Computed values

Sc substituting for Al at the Σ5 (310)[001] symmetric tilt grain boundary in L12 Al3Sc, 0.95 solute atoms per nm²
functional: r2SCAN
d_min(Sc-Al): 2.72 Å
d_min(Sc-Sc): 3.14 Å
expansion normal to the boundary relative to the clean boundary: 0.05 Å